Simulation summary

[r2SCAN] Ti3CrIr2 [P4/mmm]: ħω_p (intraband, unscreened) = 3.42 eV, lowest of the three principal unscreened plasma energies = 2.40 eV, position of the lowest plasmon resonance = 13.76 eV, solar absorptivity of the opaque material = 42 %, luminous transmittance of a 10 nm thick film = 16 %, hyperbolic window width = 0.00 eV
[r2SCAN] C2 Ga1 Ge1 Nb4 [P-6m2, no. 187]: ħω_p (intraband, unscreened) = 4.17 eV, lowest of the three principal unscreened plasma energies = 2.82 eV, position of the lowest plasmon resonance = 21.14 eV, solar absorptivity of the opaque material = 44 %, luminous transmittance of a 10 nm thick film = 25 %, hyperbolic window width = 0.00 eV
[r2SCAN] B6 Ta2 Ti1 V2 [Cmmm, no. 65]: ħω_p (intraband, unscreened) = 3.54 eV, lowest of the three principal unscreened plasma energies = 3.27 eV, position of the lowest plasmon resonance = 23.33 eV, solar absorptivity of the opaque material = 43 %, luminous transmittance of a 10 nm thick film = 25 %, hyperbolic window width = 0.00 eV
[r2SCAN] Ca3 Ru2 Zn9 [Immm, no. 71]: ħω_p (intraband, unscreened) = 3.29 eV, lowest of the three principal unscreened plasma energies = 1.86 eV, position of the lowest plasmon resonance = 13.19 eV, plasmonic FOM (−Re ε/Im ε) at 633 nm = 0.39, solar absorptivity of the opaque material = 35 %, luminous transmittance of a 10 nm thick film = 26 %
[r2SCAN] Ca2PdAs2 [C2/m]: ħω_p (intraband, unscreened) = 1.78 eV, lowest of the three principal unscreened plasma energies = 1.44 eV, position of the lowest plasmon resonance = 14.32 eV, solar absorptivity of the opaque material = 61 %, luminous transmittance of a 10 nm thick film = 32 %, hyperbolic window width = 0.02 eV
[r2SCAN] Sr2Pt3CuZn4 [P-4m2]: ħω_p (intraband, unscreened) = 4.25 eV, lowest of the three principal unscreened plasma energies = 3.43 eV, position of the lowest plasmon resonance = 10.92 eV, plasmonic FOM (−Re ε/Im ε) at 633 nm = 0.58, solar absorptivity of the opaque material = 34 %, luminous transmittance of a 10 nm thick film = 32 %
[r2SCAN] Au1 Pt2 Zn1 [P4/mmm, no. 123]: ħω_p (intraband, unscreened) = 7.40 eV, lowest of the three principal unscreened plasma energies = 7.15 eV, plasmonic FOM (−Re ε/Im ε) at 633 nm = 0.24, solar absorptivity of the opaque material = 32 %, luminous transmittance of a 10 nm thick film = 24 %, hyperbolic window width = 0.00 eV
[r2SCAN] Ag1 La2 Rh4 Sb3 [P-4m2, no. 115]: ħω_p (intraband, unscreened) = 3.03 eV, lowest of the three principal unscreened plasma energies = 2.39 eV, position of the lowest plasmon resonance = 13.51 eV, solar absorptivity of the opaque material = 48 %, luminous transmittance of a 10 nm thick film = 27 %, hyperbolic window width = 0.00 eV
[r2SCAN] Cu1 In2 Pd9 [P4/mmm, no. 123]: ħω_p (intraband, unscreened) = 4.00 eV, lowest of the three principal unscreened plasma energies = 3.76 eV, plasmonic FOM (−Re ε/Im ε) at 633 nm = 0.51, solar absorptivity of the opaque material = 32 %, luminous transmittance of a 10 nm thick film = 26 %, hyperbolic window width = 0.00 eV
[r2SCAN] Nb1 Ni6 W1 [Pmm2, no. 25]: ħω_p (intraband, unscreened) = 3.29 eV, lowest of the three principal unscreened plasma energies = 2.40 eV, position of the lowest plasmon resonance = 10.09 eV, solar absorptivity of the opaque material = 40 %, luminous transmittance of a 10 nm thick film = 11 %, hyperbolic window width = 0.00 eV
[r2SCAN] Ba1 In2 Pt1 Zn1 [P4/nmm, no. 129]: ħω_p (intraband, unscreened) = 4.22 eV, lowest of the three principal unscreened plasma energies = 2.96 eV, position of the lowest plasmon resonance = 10.75 eV, plasmonic FOM (−Re ε/Im ε) at 633 nm = 0.63, solar absorptivity of the opaque material = 36 %, luminous transmittance of a 10 nm thick film = 31 %
[r2SCAN] Mg1 Sc1 Zn3 [Cmcm, no. 63]: ħω_p (intraband, unscreened) = 4.68 eV, lowest of the three principal unscreened plasma energies = 2.88 eV, position of the lowest plasmon resonance = 13.18 eV, plasmonic FOM (−Re ε/Im ε) at 633 nm = 0.61, solar absorptivity of the opaque material = 33 %, luminous transmittance of a 10 nm thick film = 26 %